According to r²SCAN+rVV10//rev-vdW-DF2, the reaction Ni(iPr-dad)2* → Ni(iPr-dad)* + iPr-dad* on Ni/Si-terminated NiSi(111) precovered with 1.3 N(CH3)2 per nm² (1.54 nm² cell, iPr-dad: 1,4-diisopropyl-1,4-diazabutadiene) (remark: the same calculation in rev-vdW-DF2 missed its lab check on clean surfaces' barriers; the barrier may be too high, as the path starts above the reactants' lowest state; any barrier to entering the layer is left out; DFT didn't follow the whole path) has an energy of the transition state relative to the gas-phase reactant of -1.36 eV.